Simulation summary

compound & case & method & remark & result \\
\hline
4H-silicon carbide & missing silicon atom adjacent to a carbon-on-silicon antisite, 4H polytype, charge -2, spin 1, on the hexagonal site of Si and the quasi-cubic site of Si, about C1 symmetry, nucleus: C with 4 C at 1.57 to 1.69 Å, part of the defect, 1.57 Å from the atom with the most spin & DD-PBE0 on HSE06 geometries & - & isotropic ¹³C hyperfine coupling constant -13.5 MHz; dipolar ¹³C hyperfine coupling constant T (A∥ = a$_{iso}$ + 2T) 0.42 MHz; spin density integrated over the atom's Voronoi cell -0.010 electrons \\
diamond (carbon) & substitutional oxygen, charge -1, spin 1/2, about Cs symmetry, nucleus: C with 4 C at 1.54 to 1.55 Å, 2.51 Å from the atom with the most spin, mean of 2 alike & r2SCAN on HSE06 geometries & in a test radical the isotropic part was over 25% off the all-electron value & isotropic ¹³C hyperfine coupling constant 18.9 MHz; dipolar ¹³C hyperfine coupling constant T (A∥ = a$_{iso}$ + 2T) 1.53 MHz \\